Simulation summary

Formula	Case	Method	Remark	Thermochemical onset at 0 K [eV]
the gas-phase dissociative ionization e⁻ + PhOMe → C7H7O⁺ (SMILES [CH2]Oc1ccccc1) + H + 2 e⁻	parent molecule: anisole	CCSD(T)//ωB97X-D3(BJ)	-	11.02
gas-phase dissociative ionization e⁻ + c-Si6H12 → H11Si6 (SMILES [SiH]1[SiH2][SiH2][SiH2][SiH2][SiH2]1) + H⁺ + 2 e⁻	parent molecule: cyclohexasilane	r2SCAN-D4//ωB97X-D3(BJ)	not checked against measurements	17.03
gas-phase ion-pair formation e⁻ + Zr(OiPr) → Zr⁺ + OiPr⁻ + e⁻	-	CCSD(T)//ωB97X-D3(BJ)	not checked against measurements; an atom's spin-orbit lowering may be too small	9.86
gas-phase dissociative electron attachment e⁻ + EtOH → CH3CHOH + H⁻	parent molecule: ethanol	CCSD(T)//ωB97X-D3(BJ)	not checked against measurements	3.30
Cl-loss channel forming VCl2(NCO)⁻ in DEA to gaseous VCl3(NCO)	-	ωB97M-V//ωB97X-D3(BJ)	not checked against measurements; far from the other functionals	-0.21
gas-phase dissociative electron attachment e⁻ + TeMe(vinyl) → Te(vinyl)⁻ + CH3	-	B2GP-PLYP-D3(BJ)//ωB97X-D3(BJ)	not checked against measurements	0.28
gas-phase dissociative electron attachment e⁻ + SnMe2(iPr) → SnMe2 + iPr⁻	-	ωB97M-V//ωB97X-D3(BJ)	not checked against measurements	1.62
gas-phase dissociative ionization e⁻ + GeHMe → GeMe⁺ + H + 2 e⁻	-	r2SCAN-D4//ωB97X-D3(BJ)	not checked against measurements	9.94
gas-phase dissociative electron attachment e⁻ + Al(tBu)Cl2 → AlCl2 + tBu⁻	-	CCSD(T)//ωB97X-D3(BJ)	not checked against measurements	3.09
gas-phase dissociative electron attachment e⁻ + GaMe2Et → GaMe2 + C2H5⁻	-	B2GP-PLYP-D3(BJ)//ωB97X-D3(BJ)	not checked against measurements	3.31
gas-phase dissociative electron attachment e⁻ + MoO(OEt) → MoO + OEt⁻	-	CCSD(T)//ωB97X-D3(BJ)	not checked against measurements; some of this molecule's thresholds have a large triples correction	2.98
gas-phase dissociative ionization e⁻ + Ni(EtCp)F → Ni(EtCp)⁺ + F + 2 e⁻	-	ωB97M-V//ωB97X-D3(BJ)	not checked against measurements; a ground state's spin is unsure	11.86